formula  symmetry  theory  F K-edge linear dichroism [Mb]  BSE depth of the lowest-energy F K-edge XAS peak below the CBM [eV]
RbSeO₂F  P2₁/m, No. 11  BSE on r2SCAN  5.99  3.9
PbPdF₄  I4/mcm, No. 140  BSE on r2SCAN  0.77  2.6
body-centered cubic sulfur(VI) fluoride  -  BSE on r2SCAN  0.00  6.1
Swarts reagent  Ama2, No. 40  BSE on r2SCAN  2.13  2.7
NaBiPd₂F₈  I422, No. 97  BSE on r2SCAN  0.85  2.7
selenium(VI) fluoride  R3̄, No. 148  BSE on r2SCAN  0.09  5.3
Na₂Mg₃F₈  C2/m, No. 12  BSE on r2SCAN  0.70  0.8
LiSnF₃  R3m, No. 160  BSE on r2SCAN  0.88  1.0